First-principles data

formula; symmetry; theory; result; experiment
Sc6Sn2As; P-62m, No. 189; r²SCAN; "theoretical density 4.80 g/cm³; energy above the convex hull of competing phases 29 meV atom⁻¹; atomization energy per atom 4.52 eV per atom; electronic DOS g(E_F) 0.87 per eV per atom"; -
K2CdCl4; Cmmm; r2SCAN+rVV10; "theoretical density 2.46 g/cm³; energy above the convex hull of competing phases 43 meV atom⁻¹; atomization energy per atom 3.12 eV per atom"; -
SrTe2; I4/mcm; r2SCAN+rVV10; "theoretical density 5.51 g/cm³; energy above the convex hull of competing phases 13 meV atom⁻¹; atomization energy per atom 3.66 eV per atom"; -
Ba2PdGe2O7; C2/c, No. 15; r²SCAN; "theoretical density 5.43 g/cm³; energy above the convex hull of competing phases 55 meV atom⁻¹; atomization energy per atom 5.11 eV per atom"; -
BeZr6Br12; R-3, No. 148; r2SCAN+rVV10; "theoretical density 4.95 g/cm³; energy above the convex hull of competing phases -42 meV atom⁻¹; atomization energy per atom 4.52 eV per atom"; -
MgAuGa; P-62m, No. 189; r²SCAN; "theoretical density 9.11 g/cm³; energy above the convex hull of competing phases -41 meV atom⁻¹; atomization energy per atom 3.10 eV per atom; electronic DOS g(E_F) 0.27 per eV per atom"; -
kaliochalcite (KCu2H3O2(SO4)2); -; r²SCAN; "theoretical density 3.44 g/cm³; energy above the convex hull of competing phases -14 meV atom⁻¹; atomization energy per atom 4.12 eV per atom"; -
Na7Co4O12; C2, No. 5; r²SCAN; "theoretical density 4.20 g/cm³; energy above the convex hull of competing phases 41 meV atom⁻¹; atomization energy per atom 4.02 eV per atom; electronic DOS g(E_F) 0.18 per eV per atom"; -
TiVF6; Fm-3m, No. 225; r²SCAN; "theoretical density 3.00 g/cm³; energy above the convex hull of competing phases -43 meV atom⁻¹; atomization energy per atom 5.34 eV per atom"; -
Ra2AgO4; I4/mmm; GGA-PBEsol; "theoretical density 8.88 g/cm³; electronic DOS g(E_F) 0.26 per eV per atom"; -
Sc2CoGe2; C2/m, No. 12; r²SCAN; "theoretical density 5.75 g/cm³; atomization energy per atom 4.87 eV per atom; electronic DOS g(E_F) 0.566 per eV per atom"; -
NaNbO3; Pmc21; GGA-PBE; "theoretical density 4.41 g/cm³; energy above the convex hull of competing phases 14 meV atom⁻¹; atomization energy per atom 5.99 eV per atom"; NaNbO3 (orthorhombic, Pbcm): density 4.55 g/cm³